- oxygen (coordination number 3) next to Sn and La in the HfO2 host with μ(O) at −2 eV relative to its reference: VASP (PBEsol, Makov-Payne) (remark: Fermi level 2 eV below the conduction edge) formation energy (E_form) 1.62 eV